Simulation summary

Crystal & Case & Theory & Remark & Result \\
\hline
OH-terminated m-ZrO2(-111) (4.5 bridging OH nm⁻²) & C atom (bonded to 2 H, C and Si) of intact adsorbed Si(nPr)(OMe)3, coverage 0.75 per nm² & r2SCAN ΔSCF on r2SCAN+rVV10 geometries & not checked against measurements; a bond of the surface opens & core-level C 1s binding-energy shift (relative to C bonded to 2 H, C and Si in gaseous Si(nPr)(OMe)3) -0.60 eV; initial-state part of the C 1s shift (relative to C bonded to 2 H, C and Si in gaseous Si(nPr)(OMe)3) 0.49 eV; final-state (screening) part of the C 1s shift (relative to C bonded to 2 H, C and Si in gaseous Si(nPr)(OMe)3) -1.09 eV \\
OH-terminated α-cristobalite SiO2(101) bearing 4.9 single Si–OH groups per square nanometer & C atom (bonded to 3 H and C; one of 3 alike) of intact adsorbed Al(OEt)3, coverage 0.61 per nm² & HSE06 ΔSCF on r2SCAN+rVV10 geometries & not checked against measurements & core-level C 1s binding-energy shift (relative to C bonded to 3 H and C in gaseous Al(OEt)3) -0.42 eV \\